DFT results

According to HSE06, the Cs2SnBrI3 (100) surface in Immm, orthorhombic (t_film = 5.8 Å) has an electron affinity of 2.79 eV.
At the HSE06 level, the (111) surface of K2GeF6 in Fm-3m (14.2 Å film) shows an electron affinity of 1.09 eV.
According to HSE06, the (010) surface of Ba2CN2I2 in C2/m (7.1 Å film) has an electron affinity of 1.52 eV.
According to HSE06, the HfAuN (100) surface in I4/mmm, tetragonal (t_film = 3.9 Å) (remark: doubtful: this k-mesh is coarse for a metal) has an electron affinity of 3.82 eV.
According to PBE0@PBE, the Li2CN2 (100) surface in I4/mmm, tetragonal (t_film = 3.7 Å) has an electron affinity of 0.90 eV.
According to r2SCAN+rVV10, the Be2SnSiP4 (100) surface in I-4, tetragonal (t_film = 5.2 Å) has an electron affinity of 4.66 eV.
According to HSE06, the Ga3AlBAs5 (010) surface in Cm, monoclinic (t_film = 3.9 Å) has an electron affinity of 3.53 eV.
According to PBEsol, the (010) surface of Ta2SnO6 in C2/m (3.8 Å film) has an electron affinity of 3.89 eV.
At the r2SCAN level, the Cs2SrSn2Se4 (010) surface in C2/m, monoclinic (t_film = 8.5 Å) (remark: doubtful: the cells may differ in a second way, such as a distortion that only some of them made, so their differences needn't come from the stated change) shows an electron affinity of 2.73 eV.
According to HSEsol+SOC, the AgBi2O3F (010) surface in P21/m, monoclinic (t_film = 8.9 Å) has an electron affinity of 3.11 eV.
According to r2SCAN, the (010) surface of SrMg3SnN4 in Cm (5.2 Å film) has an electron affinity of 3.82 eV.
At the rVV10 level, a sheet of AuI in C2/m (4 layers) shows an electron affinity of 3.68 eV.
At the vdW-DF3-opt1 level, the Ga2Ge2O7 (010) surface in P21/c, monoclinic (t_film = 14.6 Å) shows an electron affinity of 5.97 eV.
According to PBEsol, the (100) surface of RbSrCl2Br in P4/mbm (3.8 Å film) has an electron affinity of 2.16 eV.
According to LDA, a (100) film of Sc5SbSe5 (about 12 Å thick (on the ordered crystal's own axes), with Bi for the outermost Sc) has an electron affinity of 4.17 eV.
According to HSE03, the (11-20) surface of Cs2PtF6 in P-3m1 (12.4 Å film) has an electron affinity of 3.17 eV.
At the r2SCAN+D3(BJ)-ATM level, the (010) surface of MgHg2SSe2 in Cmc21 (7.3 Å film) shows an electron affinity of 4.39 eV.
According to LDA, the Rb2P2MnS6 (010) surface in P21/c, monoclinic (t_film = 18.3 Å) has an electron affinity of 3.00 eV.
According to r2SCAN, the Cs2CaCdI6 (10-10) surface in P-3m1, trigonal (t_film = 14.3 Å) has an electron affinity of 2.79 eV.
According to EV93, the LuTlPo2 (11-20) surface in R-3m, rhombohedral (t_film = 13.2 Å) has an electron affinity of 2.77 eV.
At the HISS level, Bi replacing Se in a sheet of MgPSe3 (substitution level 1/24) (remark: doubtful) shows an electron affinity of 4.60 eV.
According to HSE06, a slab model of the (11-20) surface of ScCuO2 (~10 Å thick) has an electron affinity of 1.39 eV.
According to HSE06, the (010) surface of NiSiSe in Pca21 (11.4 Å film) has an electron affinity of 4.99 eV.
According to r2SCAN, the RbSr2TaO5 (010) surface in Immm, orthorhombic (t_film = 9.4 Å) has an electron affinity of 3.02 eV.
At the BEEF-vdW level, H replacing F in a sheet of UO2F2 (substitution level 1/14) shows an electron affinity of 7.01 eV.
According to r2SCAN+rVV10, the Pb2SeTe (010) surface in C2/m, monoclinic (t_film = 17.8 Å) has an electron affinity of 3.88 eV.
At the LDA level, the AgAlSe2 (11-20) surface in R-3m, rhombohedral (t_film = 7.4 Å) shows an electron affinity of 4.43 eV.
According to r2SCAN, the Cd5SSe2Te2 (010) surface in Cm, monoclinic (t_film = 6.6 Å) has an electron affinity of 3.84 eV.
According to r2SCAN, the BeCdSn2As4 (100) surface in I-4, tetragonal (t_film = 5.8 Å) has an electron affinity of 4.22 eV.
At the HSE06@PBE level, the SnSiO4 (010) surface in Cmmm, orthorhombic (t_film = 6.4 Å) shows an electron affinity of 5.37 eV.
According to PBEsol, Rh replacing Co in a sheet of AuCoF6 (substitution level 1/4) has an electron affinity of 7.40 eV.
According to r2SCAN, Nb substituting for Zr in a sheet of Hf2ZrS4Se2 (1 in 4) has an electron affinity of 5.34 eV.